First-principles data

Task: estimate the PBEsol on r2SCAN geometries result for Ir interstitial in a-ZrSiO4 (ground-state site in each structural model, averaged over models) (remark: not checked against measurements; a learned potential made the glass).
Answer: (+3/+1) charge transition level above the VBM 1.19 eV and (+1/-1) charge transition level above the VBM 2.71 eV